NaClF2 (R-3m) was studied in HSE, where its computed bandgap equals 4.20 eV.

silver nickel iron fluoride (AgNiFe4F15) (P2_1/m) was studied in r2SCAN+U, where its computed bandgap equals 2.21 eV.

ytterbium yttrium iodide (YbYI5) (P-3) was studied in r2SCAN+rVV10, where its computed bandgap equals 0.18 eV.

PtP2S6 (C2/m) was studied in DD-RSH-CAM with spin-orbit coupling, where its computed bandgap equals 2.36 eV.

Within r2SCAN+rVV10, IrMo3Te5 (P-1) (no spin) is found to have a computed bandgap of 0.00 eV.

Ba2Ge2Bi (P4/mbm) was studied in r²SCAN, where its computed bandgap equals 0.00 eV.

calcium aluminum selenide (CaAl2Se4) (R-3m) was studied in HSE, where its computed bandgap equals 1.64 eV.

cesium thallium indium sulfide (Cs2TlInS4) (I-4) was studied in HSE, where its computed bandgap equals 2.29 eV.

Within HSE, B1 ScN is found to have a computed bandgap of 0.92 eV. When ScN (Fm-3m) is measured, the band gap is 0.9 eV.

Mg3B6C8 (C2221) was studied in HSE, where its computed bandgap equals 1.19 eV.

yttrium iron tin germanide (Y2Fe4SnGe3) (Amm2) was studied in r²SCAN, where its computed bandgap equals 0.00 eV.

aluminum tungsten oxide (Al2WO6) (P-31m) was studied in r2SCANh, where its computed bandgap equals 3.66 eV.

Within r²SCAN, Al5InFe6Ba6Li12As16P2 (Pmm2) is found to have a computed bandgap of 0.00 eV.

chalcopyrite CuBSe2 was studied in r²SCAN, where its computed bandgap equals 1.71 eV.

barium palladium molybdenum telluride (Ba2PdMoTe4) (P1) was studied in r²SCAN, where its computed bandgap equals 0.00 eV.

GaScSiO5 (P-1) was studied in r²SCAN, where its computed bandgap equals 4.97 eV.

Within HSE, MgSiO3 (P-1) is found to have a computed bandgap of 6.60 eV. Experiment gives MgSiO3 (enstatite, Pbca) a band gap of 8.8 eV (300 K, normal-incidence specular reflectance).

Within HSE, Be7C2N2 (Fd-3m) is found to have a computed bandgap of 2.31 eV.

Within r2SCAN+rVV10, TiRuTeO7 (P21/c) is found to have a computed bandgap of 0.39 eV.

Within r2SCAN+rVV10, zinc chromium zirconium selenide (ZnCr2ZrSe6) (I4_1/amd) is found to have a computed bandgap of 0.24 eV.

Within HSE, sodium vanadium oxide (NaV2O4) (Cmcm) is found to have a computed bandgap of 1.11 eV.

cerium lutetium magnesium nitride (CeLu2MgN4) (Cmmm) was studied in r²SCAN, where its computed bandgap equals 1.14 eV.

Fe3GeTe2 (P6_3/mmc) was studied in r2SCAN+rVV10, where its computed bandgap equals 0.00 eV.

Within r2SCAN+U, yttrium copper ruthenium oxide (YCu3Ru4O12) (Im-3) is found to have a computed bandgap of 0.00 eV.

K10MgSc8GeS20 (P2) was studied in GW (G0W0@r2SCAN), where its computed bandgap equals 2.55 eV.

lithium manganese selenide (LiMnSe2) (Pnnm) was studied in r²SCAN, where its computed bandgap equals 0.16 eV.

Within HSE, tantalum niobium oxide (TaNb2O8) (C2/m) is found to have a computed bandgap of 3.78 eV.

Within r2SCAN+U, Cu3VO5 (P2/m) is found to have a computed bandgap of 0.00 eV.

olivine CoLiAsO4 was studied in r2SCAN+U, where its computed bandgap equals 2.99 eV.

Th2HfO6 (P2/c) was studied in HSE, where its computed bandgap equals 6.42 eV.

Li3AlF6 (R3) was studied in GW (G0W0@r2SCAN), where its computed bandgap equals 14.33 eV.

BeCu2SiTe4 (I-42m) was studied in HSE, where its computed bandgap equals 0.82 eV.